Calculated properties

Calculations on orthorhombic LaLuN4O2Ta2 (Fmm2, no. 42) with HSE06 yield a formation energy per atom of -2.01 eV per atom. With RPA@r²SCAN, we obtain for tetragonal Br4CsH2Rb (I422, no. 97) a formation energy per atom of -1.22 eV per atom. With TM, we obtain for rhombohedral CdSeTe4Zn4 (R3m, no. 160) (remark: doubtful: it includes the strain energy of another functional's geometry) a formation energy per atom of -0.36 eV per atom. With PBEsol, we obtain for rhombohedral Al3In2N7Sc2 (R-3m, no. 166) a formation energy per atom of -1.03 eV per atom. With PBEsol, we obtain for tetragonal Nb4RuTa4 (I4/mmm, no. 139) a formation energy per atom of -0.10 eV per atom. Calculations on Nb4C2SiGe (P-6m2) with PBEsol yield a formation energy per atom of -0.64 eV per atom. With PET-OMat-S (machine-learned potential), we obtain for tetragonal MoTa5 (P4/mmm, no. 123) a formation energy per atom of -0.06 eV per atom. Calculations on tetragonal CuInNi2 (I-4m2, no. 119) with LDA (remark: doubtful: it includes the strain energy of another functional's geometry) yield a formation energy per atom of -0.04 eV per atom. Calculations on orthorhombic BaGaGePbPt (Aem2, no. 39) with optB88-vdW yield a formation energy per atom of -0.64 eV per atom. With HSE06, we obtain for TiW3N4 (Imm2) (remark: doubtful: it includes the strain energy of another functional's geometry) a formation energy per atom of -0.60 eV per atom. With LDA, we obtain for Mg2ZnCoF8 (P-1) (remark: doubtful: it includes the strain energy of another functional's geometry) a formation energy per atom of -2.92 eV per atom. Calculations on ZrCoNiSn (F-43m) with MACE-MPA-0 (machine-learned potential) yield a formation energy per atom of -0.41 eV per atom. Calculations on trigonal STe5Zn6 (P31m, no. 157) with LDA (remark: doubtful: it includes the strain energy of another functional's geometry) yield a formation energy per atom of -0.32 eV per atom. Calculations on tetragonal Ge2Si3Sn (I-4m2, no. 119) with LDA (remark: doubtful: it includes the strain energy of another functional's geometry) yield a formation energy per atom of 0.07 eV per atom. With TM, we obtain for orthorhombic Co3Ni (Pmmn, no. 59) (remark: doubtful: it includes the strain energy of another functional's geometry) a formation energy per atom of -0.03 eV per atom. Calculations on trigonal CeCs2I6 (P-3m1, no. 164) with HSE06 yield a formation energy per atom of -1.62 eV per atom. Calculations on monoclinic C2PS3Y6 (C2/m, no. 12) with PBEsol yield a formation energy per atom of -1.58 eV per atom. Calculations on Ba3ZnInGe2 (C2/c) with r2SCAN yield a formation energy per atom of -0.60 eV per atom. Calculations on rhombohedral C7Hf2Ta2V3 (R3m, no. 160) with HSE06 yield a formation energy per atom of -0.70 eV per atom. Calculations on cubic BaPtSr (F-43m, no. 216) with r²SCAN+SOC (remark: doubtful: it includes the strain energy of another functional's geometry) yield a formation energy per atom of -0.63 eV per atom. With MACE-MPA-0+D3(BJ) (machine-learned potential), we obtain for rhombohedral Cd3O14PbTa4 (R-3m, no. 166) a formation energy per atom of -2.46 eV per atom. With MS-PBEl, we obtain for monoclinic Fr4Mg2S3Se (Cm, no. 8) a formation energy per atom of -1.27 eV per atom. Calculations on monoclinic Os3Pd4 (C2/m, no. 12) with HSE06 yield a formation energy per atom of 0.22 eV per atom. Calculations on monoclinic AsP5Sr3Tl6 (Cm, no. 8) with PBEsol yield a formation energy per atom of -0.37 eV per atom.